Calculated properties

Calculations on tetragonal calcium lead hafnium oxide CaPbHf$_2$O$_6$ [P4/mmm, tetragonal] (using the SrPbHf$_2$O$_6$ cell parameters) with DFT-PBE (remark: doubtful) yield a hole mass (harmonic mean over directions) of 1.905 m_e.